First-principles data

[HSE06 (relaxed in HSE06)] interstitial O2 in amorphous Ga-Zn-O (Ga:Zn = 5:1), site next to a void, relaxing at q = 0 to triplet O2 with no O–metal bonds (remark: a learned potential made the glass; not checked against measurements, and a related check on crystals missed; one site in one model): effective correlation energy U_eff = 0.47 eV
[RPBE//r2SCAN+rVV10] clean Si(001)-2×1 with rebonded SB steps, reaction GeH4(g) → GeH3* + H* (dissociative adsorption) at two neighbouring rebonded atoms at a step's foot (bare Si and bare Si), 4.73 nm² cell (remark: not checked against measurements; a structure isn't fully relaxed; its electronic state is in doubt; the steps were kept buckled, though a level form with spins is lower in some methods): reaction energy ΔE, separated reactants → product = -1.91 eV
[HSE06 + Boltzmann transport with a constant mean free path] D023 TlPd3, after r2SCAN structural relaxation (remark: not checked against measurements): transverse orbital magnetoresistance ratio averaged over three axes for field times mean free path of 100 T nm = 3.5 %, transverse orbital magnetoresistance ratio averaged over three axes for field times mean free path of 1000 T nm = 92 %, relative resistivity change from orbital motion in a longitudinal magnetic field, averaged over three axes at Bℓ = 100 T nm = 2.2 %, relative resistivity change from orbital motion in a longitudinal magnetic field, averaged over three axes at Bℓ = 1000 T nm = 58 %
[HSE] self-trapped holes (a peroxide at charge +2) in amorphous In-Ga-Zn oxide (In:Ga:Zn = 3:2:1), on atoms within a few Å of an O site at the top of the valence band, originally bonded to Zn at 1.90 Å, Ga at 1.90 Å, Zn at 1.97 Å, In at 2.18 Å (remark: a learned potential made the glass; not checked against measurements, and a related check on crystals missed; a single hole may be bound too weakly; one site in one model; includes a lasting rearrangement of the glass): (+1/+2) thermodynamic transition level below the conduction band edge = 1.36 eV, donor ionization energy (0/+1) = 1.67 eV, (+1/+2) thermodynamic transition level above the valence band edge = 1.03 eV, (0/+1) thermodynamic transition level above the valence band edge = 0.72 eV
[r²SCAN] S at the Σ9 (221)[1-10] symmetric tilt grain boundary in bcc Mo, substituting for Mo 1.8 Å from the boundary plane, one solute atom per 0.89 nm² (remark: this method missed its lab check): segregation energy relative to a substitutional site in bulk Mo (negative = favorable segregation) = -2.22 eV
[r2SCAN+rVV10] La/Nb co-substituted Pca2₁ ZrO2 (La on 3.12% of cation sites, Nb on 3.12% of cation sites), σ = 0, single SQS configuration, Zr30LaNbO64 (remark: not checked against measurements): unit-cell dimension a = 5.284 Å, b = 5.078 Å, cell parameter c = 5.099 Å
[r²SCAN] amorphous In2O3, O atom (bonded to 4 In; 3.97 Å from the defect) at an O vacancy holding two H (charge 0; as two H on metals; the missing O was bonded to 4 In; nearest metals In at 1.8 Å, In at 2.4 Å, In at 2.5 Å, In at 3.1 Å and In at 3.7 Å) (remark: such values missed their lab check; a learned potential made the glass): ¹⁷O quadrupole coupling C_Q (eQV_zz/h) = 1.64 MHz, EFG asymmetry parameter η = 0.04
[transition-state theory on HSE06-D3(BJ)//r2SCAN+rVV10] amorphous Si3N4 with 4.3×10¹⁴ cm⁻² NH2 and 4.3×10¹⁴ cm⁻² NH, reaction N-H* + SiMe3(NHSiMe3) → N-SiMe3* + SiMe3(NH2) (SiMe3(NHSiMe3) = hexamethyldisilazane), supercell area 1.16 nm², p_gas = 10 Pa (remark: r2SCAN+rVV10 missed its lab check on sticking probabilities; its edge-sharing tetrahedra may be unusually reactive; one patch of a glass that a learned potential made; the slab has a lower form): activation energy for reaction out of the adsorbed state from the Arrhenius equation at 250 °C = 1.63 eV, lg(k/s⁻¹) for the reaction starting from the adsorbed state, 250 °C = -3.6, log10(k_−1/s⁻¹) for the reverse step at 250 °C = -6.0, log10 of the reaction probability per surface collision at 250 °C = -13.5
[rev-vdW-DF2//r2SCAN+rVV10] a-Al2O3 with an OH site density of 7.2 sites/nm², reaction AlMe3 → AlMe2* + Me* (AlMe3 = trimethylaluminium) at a full inhibitor layer of bis(dimethylamino)dimethylsilane (bound by SiMe2(NMe2)2 + H* → SiC4H12N* + C2H7N; 1.8 per nm²), 1.11 nm² surface unit cell (remark: not checked against measurements; from a constrained structure, not a true saddle; one patch of a glass that a learned potential made; the slab has a lower form; the true top may be higher): ΔE_TS (vs. separated reactants) = -0.12 eV, reaction barrier from the adsorbed state = 1.36 eV, shift of the transition-state energy by the inhibitor, inhibited less uninhibited surface, each at its best site = 0.92 eV
[a collision-limit estimate on ωB97M(2)//PBE0-D3(BJ)] the gas-phase reaction [ZnH(SH)]2 → 2 ZnH(SH) (remark: not checked against measurements): log10(k∞,max/s⁻¹) at 200 °C = 8.4, log10(k∞,max/s⁻¹) at 300 °C = 10.1, log10(k∞,max/s⁻¹) at 400 °C = 11.2
[r2SCAN + a wind-force scattering model] AlHf (space group Cmcm, #63), hop of a host Al atom into an adjacent Al vacancy, hop length 4.18 Å, hop vector (1, 0.14, 0.5) in units of the lattice vectors a, b, c (remark: this method missed its lab check; another atom leaves its site on the way; its sign is often wrong in transition metals): electromigration wind-force coefficient K, Z*_wind × ρ, with j parallel to the jump vector (negative = force in the direction of electron flow) = -44 uOhm cm, electromigration wind-force coefficient K, Z*_wind × ρ, with j ∥ a (negative = force in the direction of electron flow) = 15 uOhm cm, electron-wind coefficient K = Z*_wind ρ for current along c (negative for a push along the electron flow) = -138 uOhm cm
[harmonic transition-state theory on rev-vdW-DF2] step SiCl* + H* → HCl* + Si* on the (111) facet of Rh (remark: this method missed its lab check on barriers; only an estimate, as no saddle converged): log10(k_f/s⁻¹) at 200 °C, per site at unit coverages = -3.6, log10(k_f/s⁻¹) at 300 °C, per site at unit coverages = -0.6, log10(k_f/s⁻¹) at 400 °C, per site at unit coverages = 1.6, common logarithm of the rate constant of the back reaction in s⁻¹ per site, at 300 °C and unit coverages = 11.8
[PBE0-D3(BJ)//ωB97X-D3(BJ)] gaseous ZnMe(dmae), name: (2-dimethylaminoethoxo)(methyl)zinc (remark: not checked against measurements): vertical ionisation energy (VIE) = 8.45 eV, adiabatic ionization potential with rearrangement of the cation = 7.46 eV
[r2SCAN+rVV10] Ge(110), with one H on each top Ge atom, etch step (*Ge)(*GeH)GeF2 + HCl(g) → (*Ge)GeClF2 + *GeH2 (HCl breaking the Ge-Ge chain bond; once the site has reacted with 1 HF), 1.36 nm² cell: Ge-Cl distance at the transition state (a bond that the reaction forms) = 2.57 Å, Ge-H distance at the transition state (a bond that the reaction forms) = 1.78 Å, scissile Cl–H bond length in the transition structure = 1.63 Å, TS bond distance of the Ge–Ge bond cleaved in the reaction = 2.90 Å, lower bound on the imaginary frequency of the transition state = 726 1/cm
[rev-vdW-DF2] solid W(dmamp)2(NtBu)2, crystal of discrete molecules packed in P-1, 2 f.u. in the primitive cell: D_calc = 1.479 g cm⁻³, frequency of the lowest optical mode at the Γ point = 27 1/cm
[detailed balance with unit sticking on optB88-vdW//rev-vdW-DF2] CpH adsorbed on Si-terminated hexagonal MoSi2(10-11) (remark: the same calculation in rev-vdW-DF2 missed its lab check on binding energies): log10(k_des/s⁻¹) at 200 °C = 4.5, log10(k_des/s⁻¹) at 300 °C = 6.8, log10(k_des/s⁻¹) at 400 °C = 8.4
[LC-ωPBE-D3(BJ)/SMD//B3LYP-D4] Ge–Ge bond cleavage in the SiGe cluster model Ge(SiH3)2(OH)-GeH3 by OH⁻ in aqueous solution, associative pathway, 3 additional explicit waters, etchant concentration 1 mol/L (remark: this method missed its lab check): G(reactant complex) − G(separated reactants) at 25 °C = 12.3 kJ mol⁻¹, Gibbs free energy of the first transition state (Ge-O bond formation and H transfer) relative to the separated reactants at 25 °C = 36.5 kJ mol⁻¹, ΔG(INT1, adduct) at 25 °C relative to separated reactants = 34.6 kJ mol⁻¹, ΔG(TS2, Ge–Ge cleavage) vs. separated reactants at 25 °C = 110.8 kJ mol⁻¹, ΔG(IM2) relative to isolated reactants (bond cleaved, new group on central atom, T = 25 °C) = 77.1 kJ mol⁻¹, Gibbs free energy of TS3 (H transfer) relative to the separated reactants at 25 °C = 93.9 kJ mol⁻¹
[GGA-PBEsol] vacancy-compensated Bi-doped ZrO2 (monoclinic, P21/c) with 6.25% Bi on cation sites and 1.56% vacancies on O sites, σ = 0, single SQS configuration, Zr30Bi2O63: mean static dielectric constant at fixed strain = 21.6, smallest principal value of ε_r^S (static) = 17.9, second-largest principal static permittivity at constant strain = 22.7, ε_max^S (static, largest principal value) = 24.1
[HSE] regular Ga–O bond near the interface between amorphous InGa3Zn2O8 and amorphous HfO2 on top of it, 2.2 Å into the amorphous InGa3Zn2O8 from interface 1, total charge 0, reaction: Ga-O + H2O → Ga-OH + H-O (remark: one path at one site in one model; an end point may not be fully relaxed; may include a change elsewhere in the stack; not checked against measurements): forward barrier height = 0.55 eV, reverse barrier = 0.51 eV, reaction energy ΔE_r (E_FS − E_IS) = 0.04 eV
[r²SCAN] a Si dangling bond (backed by two Si and one O) near the interface of HfO2 on Si(001), 0.6 Å into the Si from interface 2, the lower (001) face of Si against HfO2, total charge +1, reaction: Si-H + H on an anion → bare Si + H2 (remark: one path at one site in one model; the same calculation in HSE06 missed its lab check): reverse barrier = 0.05 eV
[HSE06 + Boltzmann transport with a constant relaxation time] Ta2Se8I (space group I422), r2SCAN structure (remark: the same calculation in r2SCAN missed its lab check on Hall coefficients for a constant mean free path; without dispersion, so weakly bound layers or chains may lie too far apart; this method found a gap on its coarse mesh, which may be false; the mean Hall coefficient's sign depends on the scattering that is assumed; may not be converged; so anisotropic that a polycrystal's value can lie far from the mean; numerically unsure, as it hardly conducts in one direction): ordinary low-field Hall coefficient R_H for B ∥ a at 295 K (negative for electrons) = 19.7 ×10⁻¹⁰ m³/C, ordinary Hall coefficient R_0 in the low-field limit (T = 295 K, H ∥ c, negative for electrons) = -175 ×10⁻¹⁰ m³/C, ordinary Hall coefficient R_0 in the weak-field limit at 295 K, averaged over directions (negative for electron-like carriers) = -45.3 ×10⁻¹⁰ m³/C
[harmonic transition-state theory on r2SCAN+rVV10//rev-vdW-DF2] reaction SiF* + H* → HF* + Si* on Si-terminated C54-TiSi2(111) (remark: the same calculation in rev-vdW-DF2 missed its lab check on barriers; the surface itself rearranges; a lower path, on which other bonds change too, may exist): common logarithm of the rate constant of the back reaction in s⁻¹ per site, at 300 °C and unit coverages = 7.4
[harmonic transition-state theory on rev-vdW-DF2] surface reaction H2O(ads) + O(ads) → 2 OH(ads) on Ni/Si-terminated NiSi(111) (remark: this method missed its lab check on barriers): common logarithm of the rate constant of the back reaction in s⁻¹ per site, at 300 °C and unit coverages = 4.2
[GGA-PBEsol] zinc monoxide, Si-on-Zn substitution, net charge +2 e: nearest-neighbor Si–O distance (4 O atoms) = 1.68 Å, Si–O stretching force constant for the 4 nearest O neighbors = 17.2 eV/Å²
[r²SCAN] Ge dangling bond back-bonded to three Ge atoms near the GeO2/Ge(001) interface, 1.5 Å into the Ge from interface 2, total charge +1, reaction: Ge-H → bare Ge + H in a nearby bond (remark: one path at one site in one model; the products have a lower arrangement; a carrier stays in the bands, so the reacting atoms have another charge; not checked against measurements): reaction energy ΔE_r (E_FS − E_IS) = 1.17 eV
[r2SCAN+rVV10] SiO2(101) (α-cristobalite, OCH3 coverage 4.9 nm⁻²), butanethiol adsorbed, 1.63 nm² surface unit cell (remark: not checked against measurements): E_ads of the molecule (negative = bound) = -0.51 eV
[HSE06 on r2SCAN geometries] a-In-Zn-O (cation ratio In:Zn = 1:1), O atom (bonded to 1 In and 3 Zn at 1.99 to 2.13 Å), quenched structure 3, no defects (remark: such values missed their lab check; a learned potential made the glass): ¹⁷O quadrupole coupling C_Q (eQV_zz/h) = -3.05 MHz
[r²SCAN] 2H-WSe2 (space group P63/mmc), O on Se's site, 2H polytype, at the measured lattice, charge 0, C3v symmetry, local vibrational mode: the highest of 3: mode frequency (harmonic) = 526 1/cm, harmonic frequency ω with the defect oxygen atom labeled as ¹⁸O instead of ¹⁶O = 498 1/cm
[r2SCAN-D4//ωB97X-D3(BJ)] gas-phase dissociative electron attachment e⁻ + ZrCpH3 → ZrCpH2⁻ + H (remark: not checked against measurements): thermochemical threshold at 0 K = 2.25 eV
[PBE0-D3(BJ)] gas-phase reaction AlI3 + H2O → AlI2(OH) + HI (remark: not checked against measurements): reaction enthalpy at 298 K = 18.3 kJ mol⁻¹, reaction entropy ΔS_r (298 K, 1 bar) = 13 J/(mol K)
[harmonic transition-state theory on rev-vdW-DF2] cyclo[CCCH2CH2CCHCH2CH]* + O* → cyclo[CCCH2CH2CCCH2CH]* + OH* on Ru(0001) (remark: this method missed its lab check on barriers): log10(k_f/s⁻¹) at 200 °C, per site at unit coverages = 0.1, log10(k_f/s⁻¹) at 300 °C, per site at unit coverages = 2.4, log10(k_f/s⁻¹) at 400 °C, per site at unit coverages = 4.1, common logarithm of the rate constant of the back reaction in s⁻¹ per site, at 300 °C and unit coverages = 4.9
[LAK on r2SCAN geometries] tetragonal SnO2 (P42/mnm) doped with 5.7×10²⁰ cm⁻³ Bi (2.08% of the Sn sites), periodic charge-neutral doping, pristine r2SCAN lattice constants, SOC not included (remark: not checked against measurements; one dopant per cell can't show mixed charge states): number of free charge carriers in the host bands per impurity atom = 0.00